DFT results

| formula | symmetry | system | functional | remark | result |
|---|---|---|---|---|---|
| trigonal ZrNbTe4 | P-3m1, No. 164 | - | r2SCAN+D3(BJ) | - | unit cell dimension a 3.820 Å; lattice parameter c 13.57 Å |
| MgHg3ZnTe5 | R3m | (11-20) surface, 4.5 Å film | DFT (PBEsol) | - | valence band maximum below the vacuum level 5.2 eV |
| rhombohedral Ba2AgCu | R3m, No. 160 | - | AM05 | - | formation energy from the elements 0.0 eV atom⁻¹ |
| trigonal CsRb3K2As2 | P3m1, No. 156 | Sn_As defect (next to 1 Cs, 3 K and 7 Rb), 1 in 8 | TM | - | calculated energy gap between occupied and unoccupied states 0.000 eV |
| cubic NbVMo2 | Fm-3m, No. 225 | (110)-oriented surface, 4.4 Å film | HISS+SOC | - | calculated Eg 0.0 eV |
| hexagonal BaZnSn | P63/mmc, No. 194 | (11-20)-oriented surface, 7.0 Å film | DFT (PBEsol) | - | work function φ 3.5 eV |
| hexagonal Mn3Ge | P63/mmc, No. 194 | (10-11)-oriented surface, 6.0 Å film | DFT (PBEsol) | doubtful | work function φ 4.0 eV |
| Pt2S3Se | - | Cl_S defect (site 3 of 3) in a sheet, 1 in 18 | HSE06 hybrid DFT | doubtful | work function φ 4.9 eV |
| monoclinic Na2Li2NpO5 | Cm, No. 8 | Ag_Na defect (site 1 of 2), 1 in 8 | r2SCAN meta-GGA | - | total spin magnetic moment of the cell 4 Bohr magnetons; maximum local spin moment 0.973 Bohr magnetons |
| Sr2LuBiO6 | C2/m | neutral Bi-on-Sr antisite, 30-atom cell, from the pure elements | SevenNet-0 (machine-learned potential) | - | defect formation enthalpy ΔHf 3.8 eV |
| monoclinic Hf2Ti6C5 | Cm, No. 8 | vanadium-on-hafnium substitution (4-fold site), 1 in 4 | r2SCAN+SOC | doubtful: it includes the strain energy of another functional's geometry | substitutional energy 0.4 eV |
| orthorhombic LaCuAu2 | Cmcm, No. 63 | - | r2SCAN meta-GGA | - | average bond length from Cu to its 12 closest atoms 3.078 Å |
| Hg6Zn3TeS5Se3 | Cm | far pair | MACE-MPA-0 (machine-learned potential) | - | defect–defect interaction energy (negative if attractive) -0.183 eV |
| rhombohedral K2H6SnO6 | R-3, No. 148 | - | HSE06 hybrid DFT | - | calculated largest gap near EF 5.708 eV; calculated energy gap between occupied and unoccupied states 5.708 eV |
| Ir7Rh3 | C2/m | (010) surface, 7.6 Å film | DFT (PBEsol) | - | calculated Eg 0.0 eV |
| tetragonal ScCo2In | P4/mmm, No. 123 | V_Co^{0} defect, 32-atom cell | HSE06 hybrid DFT | - | electronic DOS in a window of about ±0.4 eV centered on the Fermi energy 0.290 states/eV per atom |
| rhombohedral Pt3NiSe8 | R-3m, No. 166 | P_Se defect (next to 3 Pt), 1 in 32 | HSE06+D3(BJ) | - | electronic DOS in a window of about ±0.4 eV centered on the Fermi energy 0.137 states/eV per atom |
| monoclinic CoCu5Al4 | C2/m, No. 12 | (010)-oriented surface, 7.9 Å film | HSE06 hybrid DFT | doubtful: it includes the strain energy of another functional's geometry | surface energy σ 1.4 J/m² |
| orthorhombic V5Ir | Cmmm, No. 65 | - | r2SCAN+rVV10 | - | electronic DOS in a window of about ±0.2 eV centered on the Fermi energy 0.724 states/eV per atom |
| Mg2Pd2Ga3 | C2/m | (001) surface, 12.4 Å film | WC | - | work function φ 4.0 eV |
| delafossite CuInO2 | R-3m | Nb substituting for In, 1 in 7 | MACE-MPA-0 (machine-learned potential) | - | substitutional energy -1.5 eV |
| tetragonal W2IrRh3Al2 | I4mm, No. 107 | - | DFT (PBEsol) | - | bulk modulus K 271 GPa |
| Ti3AsSe3 | P63/m | (11-20) surface, 9.8 Å film | HSE06 hybrid DFT | doubtful: it includes the strain energy of another functional's geometry | surface energy σ 0.9 J/m² |
| tetragonal Sc2RuBi | P4/mmm, No. 123 | - | MACE-MPA-0 (machine-learned potential) | - | c11 187.0 GPa; c12 28.18 GPa; c13 39.66 GPa; c33 83.47 GPa; c44 -1.40 GPa |
| Ti3Cu2Al4 | C2/m | (010) surface, 6.4 Å film | AM05 | - | work function φ 4.2 eV |
| orthorhombic CdZn4S2Se3 | Imm2, No. 44 | (100)-oriented surface, 7.9 Å film | DFT (PBEsol) | - | calculated Eg 1.8 eV |
| cubic AgInBi | F-43m, No. 216 | (110)-oriented surface, 7.2 Å film | r2SCAN+SOC | doubtful | electronic DOS in a window of about ±0.2 eV centered on the Fermi energy 0.399 states/eV per atom |
| rhombohedral Ru3PtGa4 | R-3m, No. 166 | (10-10)-oriented surface, 3.7 Å film | vdW-DF2 | doubtful: it includes the strain energy of another functional's geometry | surface energy σ 1.0 J/m² |
| tetragonal InGaAs2 | P4/mmm, No. 123 | - | MACE-MPA-0 (machine-learned potential) | - | GH 29.78 GPa; Hill-averaged Young's modulus 77.81 GPa; mixing energy relative to InAs and GaAs in the Fm-3m structure 46.29 meV/atom; VRH Poisson's ratio 0.306; polycrystalline P-wave velocity 4.059 km/s; shear sound speed (polycrystalline) 2.144 km/s |
| orthorhombic Mg4YAg | Pmma, No. 51 | (001)-oriented surface, 15.3 Å film | r2SCAN meta-GGA | - | average nearest-neighbour interatomic distance 2.853 Å; geometric slab thickness excluding atomic radii 13.37 Å; min. internuclear distance 2.750 Å |
| Ga4Al3As6Sb | Cm | neutral As-on-Al antisite (site 1 of 3), 56-atom cell | HSE06 hybrid DFT | doubtful | calculated largest gap near EF 0.227 eV |
| triclinic InAl2As3 | P1, No. 1 | Cd_In defect (site 2 of 2), 1 in 4 | mBEEF | - | calculated largest gap near EF 1.238 eV; calculated energy gap between occupied and unoccupied states 0.000 eV |